First-principles data

Task: estimate the LAK on r2SCAN geometries result for an O atom (bonded to 2 Ga and 1 Zn at 1.83 to 1.93 Å) in a-InGaZnO (In:Ga:Zn = 1:4:1) (sample 6, generated by quenching, no defect introduced) (remark: such values missed their lab check; a learned potential made the glass).
Answer: ¹⁷O quadrupolar coupling constant C_Q 5.44 MHz